Computed values

Ba5 O14 V5 (P-3m1, #164)
functional: DFT (PBEsol)
near-Fermi-level density of states (DOS, window half-width ≈ 0.4 eV): 0.385 states/eV per atom
spin polarization around the Fermi energy: 51.81 %
highest spin magnetic moment among all atomic sites: 1.379 μB

Pt1 V3 Zr2 (P63/mmc, #194)
functional: HSE06 hybrid DFT
calculated energy band gap: 0.00 eV

(110)-oriented Co4 Ga3 Zn1 surface (P4/mmm, #123), film thickness 10.0 Å
functional: DFT-LDA
remark: doubtful: it includes the strain energy of another functional's geometry
surface energy γ: 2.09 J m-2

Ti3VCo4 (P4/mmm)
functional: SevenNet-0 (machine-learned potential)
atomic volume: 12.9 Å^3/atom